First-principles data

PtCs2Sb2 (Cmcm) by MACE-MPA-0 (machine-learned potential) → GH 7.94 GPa, Hill-averaged Young's modulus 20.66 GPa, Poisson's ratio (Hill) 0.300, longitudinal wave velocity of the polycrystalline aggregate 2.210 km/s, transverse elastic wave velocity in the polycrystal 1.181 km/s, ΘD (elastic) 113.8 K
LiZrCu4 (F-43m) by PET-OMAD-S (machine-learned potential) → GH 54.71 GPa, Hill-averaged Young's modulus 141.6 GPa, second-order elastic constant C11 171.6 GPa, second-order elastic constant C12 86.47 GPa, second-order elastic constant C44 64.70 GPa, Poisson's ratio (Hill) 0.294